Simulation summary

When the reaction WF6* + Si* → WF5* + SiF* on Si-terminated tetragonal WSi2(112) is calculated with harmonic transition-state theory on RPBE//rev-vdW-DF2 (remark: the surface itself rearranges; DFT didn't follow the whole path), the log10 of the backward rate constant in s⁻¹ (300 °C, per site at unit coverages) is 1.2.

We ran harmonic transition-state theory on RPBE//rev-vdW-DF2 on SiF<sub>3</sub>I(ads) → SiF<sub>3</sub>(ads) + I(ads) on Si-terminated tetragonal MoSi<sub>2</sub>(112) and found that its log10 of the backward rate constant in s⁻¹ (300 °C, per site at unit coverages) is -4.0 and its log10 of the reaction probability per collision from the gas (300 °C) is -9.6.

We ran harmonic transition-state theory on RPBE//rev-vdW-DF2 on Ir(cyclo[C(CH<sub>2</sub>)CHCHCHCH])(chd)* → Ir(chd)* + cyclo[C(CH<sub>2</sub>)CHCHCHCH]* on Ir(211) (chd: 1,3-cyclohexadiene) (remark: an earlier saddle may be higher) and found that its log10 of the backward rate constant in s⁻¹ (300 °C, per site at unit coverages) is 4.0.

When the reaction Ti(cyclo[CCHCHCHCH])(CH3)2(Cp)* → Ti(CH3)2(Cp)* + cyclo[CCHCHCHCH]* on Si-terminated C54-TiSi2(111) is calculated with harmonic transition-state theory on r²SCAN+rVV10//rev-vdW-DF2 (remark: the same calculation in rev-vdW-DF2 missed its lab check on barriers; the surface itself rearranges; the path may rise further; only an estimate, as no saddle converged), the log10 of the backward rate constant in s⁻¹ (300 °C, per site at unit coverages) is 8.7.

We ran harmonic transition-state theory on optB88-vdW//rev-vdW-DF2 on the elementary step COH* → OH* + C* on CoSi(100) with mixed Co/Si termination (remark: the same calculation in rev-vdW-DF2 missed its lab check on barriers; the surface itself rearranges) and found that its log10 of the backward rate constant in s⁻¹ (300 °C, per site at unit coverages) is 0.4.

We ran harmonic transition-state theory on optB88-vdW//rev-vdW-DF2 on Cl–H bond scission in adsorbed HCl to give adatoms on nitrogen-precovered Rh(111) (6.0 N atoms/nm²) (cell cross-section 1.01 nm^2) (remark: the same calculation in rev-vdW-DF2 missed its lab check on clean surfaces' barriers; the layer rearranges into a lower form than its reference; the layer has a lower arrangement that the search missed) and found that its log10 of the backward rate constant in s⁻¹ (300 °C, per site at unit coverages) is 8.4.

We ran harmonic transition-state theory on r²SCAN+rVV10//rev-vdW-DF2 on the reaction Sc(CH3CH(CH2)CH3)Cp2* + H* → ScCp2* + CH3CH(CH3)CH3* on Al/Sc-terminated Al3Sc(111) (remark: the same calculation in rev-vdW-DF2 missed its lab check on barriers) and found that its log10 of the backward rate constant in s⁻¹ (300 °C, per site at unit coverages) is -3.7.

When the reaction N2O* → N2* + O* on Mo(110) is calculated with harmonic transition-state theory on optB88-vdW//rev-vdW-DF2 (remark: the same calculation in rev-vdW-DF2 missed its lab check on barriers; it probably has a faster way to split; no saddle, as the path falls straight to the products; a reactant or product has no intact minimum), the log10 of the backward rate constant in s⁻¹ (300 °C, per site at unit coverages) is -15.4.

When the reaction CoCp(CO)2* → Co(cyclo[CCHCHCHCH])(CO)2* + H* on Al/Co-terminated CoAl(110) is calculated with harmonic transition-state theory on r²SCAN+rVV10//rev-vdW-DF2 (remark: the same calculation in rev-vdW-DF2 missed its lab check on barriers; it probably has a faster way to split; the slab's lower magnetic state isn't used), the log10 of the backward rate constant in s⁻¹ (300 °C, per site at unit coverages) is 6.2 and the log10 of the reaction probability per collision from the gas (300 °C) is 0.0.

We ran harmonic transition-state theory on optB88-vdW//rev-vdW-DF2 on the reaction Si3H8* + Cl* → SiH3SiH2SiH2* + HCl* on Si-terminated IrSi(011) (axes b < a < c) (remark: the same calculation in rev-vdW-DF2 missed its lab check on barriers; an adsorbate has partly split; only an estimate, as no saddle converged; further bonds break past the saddle) and found that its log10 of the backward rate constant in s⁻¹ (300 °C, per site at unit coverages) is 3.9.

When the elementary step Al(C<sub>2</sub>H<sub>5</sub>)<sub>3</sub>Cl* + TaCl<sub>4</sub>* → Al(C<sub>2</sub>H<sub>5</sub>)<sub>2</sub>Cl* + Ta(C<sub>2</sub>H<sub>5</sub>)Cl<sub>4</sub>* on Al-terminated Al<sub>3</sub>Ta(110) is calculated with harmonic transition-state theory on r²SCAN+rVV10//rev-vdW-DF2 (remark: the same calculation in rev-vdW-DF2 missed its lab check on barriers; the surface itself rearranges), the log10 of the backward rate constant in s⁻¹ (300 °C, per site at unit coverages) is -2.5.

We ran harmonic transition-state theory on RPBE//rev-vdW-DF2 on the reaction Ru(CH2CHCHCH2)(PhEt)* + O* → Ru(cyclo[C(CHCH3)CHCHCHCHCH])(CH2CHCHCH2)* + OH* on Ru(10-11) (PhEt: ethylbenzene) (remark: a bond is so stretched that an adsorbate may be little more than its pieces; the barrier may be far too high, as the path may not begin at the reactant's lowest pose) and found that its log10 of the backward rate constant in s⁻¹ (300 °C, per site at unit coverages) is 1.0.